Computed values

| compound | case | method | remark | k_stretch(Be–As) for the 4 nearest As atoms [eV/Å²] |
|---|---|---|---|---|
| AsIn | Be_In defect, charge state -1 | PBEsol | the host's gap nearly or wholly closes in this functional | 3.1 |